Within rVV10, a Mo-for-In substitution (6-fold site) in In<sub>3</sub>Se<sub>4</sub> (R-3m, #166) (1 of 12 replaced) (remark: doubtful) is found to have a substitutional energy of 1.3 eV.
An O-for-S substitution (site 1 of 2) in Zr<sub>4</sub>S<sub>2</sub>Se<sub>5</sub>Te (P3m1, #156) (1 of 6 replaced) was studied in r2SCAN (remark: doubtful: it includes the strain energy of another functional's geometry), where its substitutional energy equals -2.1 eV.
Within LDA, a Sn-for-S substitution in Ag<sub>4</sub>TeO<sub>4</sub>S (P2<sub>1</sub>3, #198) (1 of 4 replaced) (remark: doubtful: it includes the strain energy of another functional's geometry) is found to have a substitutional energy of 3.9 eV.
A Mg-for-Pt substitution (site 2 of 2) in Pt<sub>3</sub>Fe (P4/mmm, #123) (1 of 24 replaced) was studied in SevenNet-0 (machine-learned potential), where its substitutional energy equals -1.4 eV.
S substituting for B in AlB2-type ZrB2 (P6/mmm) (1 in 16) was studied in PET-MAD-S 1.6 (machine-learned potential), where its substitutional energy equals 2.4 eV.
A B-for-C substitution in AlTa<sub>2</sub>HfC<sub>2</sub> (P6<sub>3</sub>/mmc, #194) (1 of 16 replaced) was studied in PET-OMAD-S (machine-learned potential), where its substitutional energy equals 0.7 eV.
A Ti-for-Al substitution (site 2 of 2) in D022 Al<sub>3</sub>V (1 of 27 replaced) was studied in HSE06, where its substitutional energy equals 0.7 eV.
N substituting for O (site 1 of 6) in monoclinic BaIrO3 (C2/m) (1 in 18) was studied in SevenNet-l3i5 (machine-learned potential), where its substitutional energy equals 3.0 eV.
Within PBEsol, a P-for-N substitution (site 2 of 8) in Al<sub>4</sub>GaIn<sub>3</sub>N<sub>8</sub> (P3m1, #156) (1 of 32 replaced) is found to have a substitutional energy of 1.3 eV.
Within BLYP, Si substituting for As (next to 1 B) in In3B2P2As3 (Cm) (1 in 9) (remark: doubtful: it includes the strain energy of another functional's geometry) is found to have a substitutional energy of 0.8 eV.
Zn substituting for Hg (site 1 of 2) in LiHg2AlSe4 (I-4) (1 in 10) was studied in MACE-MPA-0 (machine-learned potential), where its substitutional energy equals -1.0 eV.
Al substituting for Ni in ZrNi2Si2 (I4/mmm) (1 in 10) was studied in r²SCAN+rVV10, where its substitutional energy equals 0.9 eV.
Within HSE06, a Li-for-Cd substitution (site 1 of 5) in ZnCd<sub>5</sub>S<sub>6</sub> (Pm, #6) (1 of 20 replaced) is found to have a substitutional energy of 0.9 eV.
Within r²SCAN+SOC, a Ti-for-Ta substitution in Ru<sub>5</sub>Nb<sub>2</sub>Ta (Pbam, #55) (1 of 4 replaced) (remark: doubtful: it includes the strain energy of another functional's geometry) is found to have a substitutional energy of -0.5 eV.
A Tl-for-Ge substitution in PdGeS (Pca2<sub>1</sub>, #29) (1 of 8 replaced) was studied in LDA (remark: doubtful: it includes the strain energy of another functional's geometry), where its substitutional energy equals 1.5 eV.
Within MACE-MPA-0 (machine-learned potential), a Zn-for-Co substitution in CuCo<sub>4</sub>Nb (F-43m, #216) (1 of 16 replaced) is found to have a substitutional energy of 0.1 eV.
A Bi-for-Ni substitution in Ni<sub>3</sub>Cs<sub>2</sub>S<sub>4</sub> (P6<sub>3</sub>/mmc, #194) (1 of 12 replaced) was studied in BLYP (remark: doubtful: it includes the strain energy of another functional's geometry), where its substitutional energy equals 2.1 eV.
Within r2SCAN, a Zr-for-Ti substitution in Zn<sub>3</sub>Ti<sub>3</sub>N (Fd-3m, #227) (1 of 12 replaced) is found to have a substitutional energy of 0.1 eV.
A Sb-for-Te substitution (site 4 of 4) in Zn<sub>3</sub>HgTe<sub>4</sub> (P1, #1) (1 of 16 replaced) was studied in LDA (remark: doubtful: it includes the strain energy of another functional's geometry), where its substitutional energy equals 1.2 eV.
A Sn-for-Al substitution (12-fold site) in Al<sub>3</sub>CoMn<sub>2</sub> (P4/mmm, #123) (1 of 12 replaced) was studied in MACE-MPA-0 (machine-learned potential), where its substitutional energy equals 1.3 eV.
Within PBEsol, a Pb-for-Si substitution in alpha-FeSi<sub>2</sub> (1 of 16 replaced) is found to have a substitutional energy of 3.1 eV.
A Br-for-Te substitution (6-fold site) in As<sub>2</sub>Te<sub>3</sub> (P-1, #2) (1 of 21 replaced) was studied in HSE06+D3(BJ), where its substitutional energy equals -0.3 eV.
Within r²SCAN+D3(BJ), a Te-for-Se substitution in SnCdCu<sub>2</sub>S<sub>2</sub>Se<sub>2</sub> (Fmm2, #42) (1 of 8 replaced) is found to have a substitutional energy of 0.6 eV.
Within rev-vdW-DF2, a Ga-for-Si substitution in Re<sub>4</sub>YSi<sub>2</sub> (P4<sub>2</sub>/mnm, #136) (1 of 8 replaced) (remark: doubtful: it includes the strain energy of another functional's geometry) is found to have a substitutional energy of 1.1 eV.
As substituting for Si (next to 3 Ge and 1 Si) in Sn3Ge2Si2 (P1) (1 in 8) was studied in r²SCAN+SOC (remark: doubtful: it includes the strain energy of another functional's geometry), where its substitutional energy equals 0.2 eV.
Within SOGGA11, a Ru-for-Ta substitution (site 1 of 3) in Nb<sub>2</sub>Ta<sub>3</sub>C<sub>2</sub>N<sub>3</sub> (P3m1, #156) (1 of 12 replaced) is found to have a substitutional energy of 1.3 eV.
Within HSE06, Ni substituting for Ir (next to 12 Ir) in Ir3Rh (P4/mmm) (1 in 24) is found to have a substitutional energy of 0.5 eV.
Within OFR2, a Mo-for-Nb substitution (3-fold site) in NbN (P-62m, #189) (1 of 18 replaced) (remark: doubtful: it includes the strain energy of another functional's geometry) is found to have a substitutional energy of 1.6 eV.
Within r2SCAN, an As-for-Se substitution (site 3 of 5) in Sn<sub>2</sub>Hf<sub>2</sub>S<sub>3</sub>Se<sub>5</sub> (P3m1, #156) (1 of 15 replaced) (remark: doubtful: it includes the strain energy of another functional's geometry) is found to have a substitutional energy of 2.4 eV.
Within LDA, a Pb-for-Bi substitution in Bi<sub>6</sub>In<sub>8</sub>Mg (R-3, #148) (1 of 12 replaced) (remark: doubtful: it includes the strain energy of another functional's geometry) is found to have a substitutional energy of 0.1 eV.
A Mn-for-Ni substitution in NiNb<sub>3</sub>S<sub>6</sub> (P6<sub>3</sub>22, #182) (1 of 4 replaced) was studied in r²SCAN+rVV10, where its substitutional energy equals -1.3 eV.
Hf substituting for Ta (4-fold site) in Ta5B2Ge (Fmmm) (1 in 20) was studied in HSE06, where its substitutional energy equals 1.3 eV.